At the CCSD(T)//ωB97X-D3(BJ) level, the gas-phase dissociation LaH(iPr)2 → La(iPr)2 + H (remark: not checked against measurements) shows a bond dissociation energy at 0 K of 2.93 eV.
According to r²SCAN+rVV10 on r²SCAN geometries, cleavage through a sheet of Zr on Ti sites in the (100) plane of TiN (titanium(III) nitride) [Fm-3m, no. 225] (2.79 Zr/nm² (1 per 4 in-plane primitive cells), charge-neutral cell, cleaved between planes 2.12 Å apart, Ti and N in the outermost layer of both faces) (remark: not checked against measurements) has a change in the rigid work of separation per Zr atom (from the pure crystal's) of -0.54 eV, a peak traction (in rigid separation, estimated at r2SCAN's peak opening) of 31.6 GPa and a relative change in the peak traction (from the pure crystal's, estimated at r2SCAN's peak opening) of -6.9 %.
At the DFT-r2SCAN level, an O atom (bonded to 3 Ga; 3.51 Å from the defect) at an O vacancy (charge 0; the missing O was bonded to 1 In and 2 Ga; nearest metals Ga at 1.5 Å, In at 1.9 Å, Ga at 2.4 Å, Ga at 3.3 Å and Ga at 3.7 Å) in amorphous mixed oxide of indium, gallium and zinc in the atomic proportions 2:3:1 (remark: not checked against measurements; a learned potential made the glass; with the core hole its sign may differ) shows an initial-state O 1s binding-energy shift (relative to its element's mean in the defect-free film) of 0.51 eV and an initial-state O 1s binding-energy shift (relative to the same atom without the defect) of -0.04 eV.
At the r²SCAN+rVV10 level, an isolated zinc adatom at a B step on Zn(0001) shows an energy at the step's foot relative to the terrace of -0.790 eV.
At the DFT-HSE06 level, lithium in an interstitial position in ordered Mg0.75Cd0.25Te [P-43m, no. 215] (ordered alloy, elemental reference states for all atomic chemical potentials) (remark: a lower state may be missing; not checked against measurements) shows a formation energy with Fermi level in mid gap of -0.96 eV, a most stable charge with Fermi level in mid gap of 1 e and a formation energy with Fermi level at valence band top (charge +1) of -2.33 eV.
According to RPBE on r²SCAN geometries, a gallium atom occupying a nickel lattice site in NiSi2 (nickel disilicide) [Fm-3m, no. 225] (remark: not checked against measurements) has a solution energy (against bulk Ga and bulk Ni) of 3.16 eV.
At the DFT-r2SCAN level, an yttrium atom occupying a tantalum lattice site in TaN (tantalum(III) nitride) [P-62m, no. 189] (lowest-energy inequivalent site) shows a Bader charge of Y of 1.76 e, a magnetic moment of Y of 0 μB, a relaxation volume of 6.6 Å³, a shortest Y-N distance of 2.27 Å and a shortest Y-Ta distance of 2.93 Å.
At the r²SCAN+rVV10 level, a surface W atom (bonded to 10 W, and to C and Al of the adsorbate; 0.1 Å above the adsorbate-free surface's top heavy atom) beside the adsorbed product of the step AlHMe2 → AlMe2* + H* on bare W(110) slab (θ = 0.88 nm⁻²) (remark: the product may have lower forms) shows a shortest bond length W-W of 2.71 Å, a longest bond length W-W of 3.24 Å, a bond length W-C (to the adsorbate) of 2.50 Å and a bond length W-Al (to the adsorbate) of 2.67 Å.
At the ωB97M-V/SMD//B3LYP-D4 level, the aqueous cleavage of the Si-N bond of Si(NH2)(OH)2-NH2 (a cluster model of silicon nitride) by the HO2⁻ anion with its O-O bond intact (3 extra explicit H2O, [etchant] = 1 M, associative pathway) (remark: this method missed its lab check; ωB97M-V's Si-N barriers are far below those from measured etch rates) shows a gas-phase electronic part of the Gibbs energy barrier at 25 °C of -96.2 kJ/mol, a continuum solvation part of the Gibbs energy barrier at 25 °C of 63.6 kJ/mol, a zero-point part of the Gibbs energy barrier at 25 °C of 9.6 kJ/mol, a thermal enthalpy part of the Gibbs energy barrier at 25 °C of -5.1 kJ/mol and an entropic (-TΔS) part of the Gibbs energy barrier at 25 °C of 61.0 kJ/mol.
At the LAK on r²SCAN geometries level, an O atom (bonded to 2 Ga and 1 Zn; 2.82 Å from the defect) at an O vacancy holding two H (charge 0; as two H on metals; the missing O was bonded to 1 In, 1 Ga and 2 Zn; nearest metals Ga at 1.8 Å, Zn at 2.1 Å, In at 2.4 Å, Zn at 2.6 Å and Ga at 3.3 Å) in amorphous mixed oxide of indium, gallium and zinc in the atomic proportions 1:1:4 (remark: such values missed their lab check; a learned potential made the glass) shows a quadrupole coupling C_Q of ¹⁷O of 3.86 MHz.
At the r²SCAN+rVV10 level, polar orthorhombic HfO2 (space group 29) with cation-site Ca at 6.25% and compensating O vacancies on 3.12% of the O sublattice (epitaxial constraint: polar phase (001), biaxial strain -2%, orientation of lowest energy for this phase, 1 SQS, Hf30Ca2O62) shows a mean Bader charge of Ca of 1.58 e, a mean Bader charge of Hf of 2.72 e and a mean Bader charge of O of -1.37 e.
According to DFT-r2SCAN, a rhenium atom occupying a tin lattice site in tetragonal rutile tin(IV) oxide (N↑ − N↓ equivalent to 1 μB at q = +2 and 2 μB at q = +1) (remark: such values missed their lab check) has a relaxation energy (charge +2, from the geometry of charge +1) of 0.74 eV, a Huang Rhys factor (charge +2, from the geometry of charge +1) of 13, an effective phonon energy (charge +2, along the +2/+1 configuration coordinate) of 49 meV, a relaxation energy (charge +1, from the geometry of charge +2) of 0.73 eV, a Huang Rhys factor (charge +1, from the geometry of charge +2) of 13 and an effective phonon energy (charge +1, along the +2/+1 configuration coordinate) of 48 meV.